Computed values

formula; space group; case; functional; remark; mean electron effective mass [electron masses]
Mg6Si2SO; C2/m; -; r2SCAN; doubtful: the gap is so narrow that the bands may be inverted; 0.41
monoclinic BiLiSrTe₃; P2₁/m; -; WC; -; 0.19
triclinic Ta₂CuO₆; P-1; -; r2SCAN; "not the ground state; doubtful"; 2.44
In5P2As3; C2; -; HSE06; -; 0.05
monoclinic Sn₄HfS₉Se; Cm; -; r2SCAN+D3(BJ)-ATM; doubtful; 0.86
orthorhombic ZnLiCl₃; Cmc2₁; 2D sheet, 2-layer stack; LDA; -; 0.44
monoclinic Ge₂SnF₈; C2/m; -; vdW-DF-cx; -; 1.35
MgZnSiGeO6; Cm; -; LDA; -; 0.31
orthorhombic GaAuS₂; Ibam; -; r2SCAN+D3(BJ); -; 0.26
tetragonal GaZn₂LiSe₄; I-42m; -; HSE06; -; 0.18
trigonal SiBiTe₃; P-31m; 2D sheet, 2-layer stack; HSE06+D3; -; 0.13
HfGeO4; I41/amd; -; PBEsol; -; 0.45
3R β-CuCNS; -; -; HSE06; -; 0.51
FrNa2SbS4; I-42m; -; r2SCAN; doubtful; 0.53
orthorhombic BiSF; Pnma; 2D sheet, 2-layer stack; r2SCAN+D3(BJ); -; 0.35
trigonal In₂TeSe; P-3m1; 2D sheet, 1L nanosheet; r2SCAN+rVV10; -; 0.19